Computed values

[HSE06] monoclinic ZrO2 (P21/c), C on O's site next to Hf on Zr's site, charge +1, spin 1/2, on the O site with 3 Zr at a mean 2.09 Å, about C1 symmetry, nucleus: Zr with 7 O at 2.04 to 2.29 Å, 3.15 Å from the atom with the most spin (remark: the isotropic part lacks core polarization): axial hyperfine parameter b of ⁹¹Zr (defined by A∥ = a + 2b) = -2.08 MHz